{"formula": "180° domain wall on (010) in polar orthorhombic (Pca21) ZrO2", "case": "with the tetragonal pattern kept and the polar layers in register, strained across the polar axis by +3% along a and 0% along b", "xc": "r2SCAN+rVV10", "average bond length of Zr in the domain interior [angstrom]": 2.177, "avg. Zr bond length, DW region [angstrom]": 2.199, "⟨d(Zr)⟩, saddle point of wall motion [angstrom]": 2.265}
{"formula": "the 180° domain wall on (010) in polar orthorhombic (Pca21) Hf0.250Zr0.750O2", "case": "with the tetragonal pattern kept and the polar layers in register, one random arrangement of 216 sites", "xc": "r2SCAN+rVV10", "average bond length of Zr in the domain interior [angstrom]": 2.159, "average bond length of Hf in the domain interior [angstrom]": 2.146, "avg. Zr bond length, DW region [angstrom]": 2.177, "avg. Hf bond length, DW region [angstrom]": 2.162}